DFT results

Q: What does PET-OMAD-S (machine-learned potential) give for Ca3YLu2Rh6 (space group Cmmm)?
A: The ΔHf is -0.58 eV atom⁻¹.

Q: What does DFT-HSE06 give for delafossite CuInO2 (space group R-3m) (+3.6% shear strain between [11-20] and [1-100])?
A: The computed minimum vertical band gap is 2.626 eV, the energy difference ΔE with respect to the unstrained lattice is 3.152 meV atom⁻¹ and the τ is 2.044 GPa.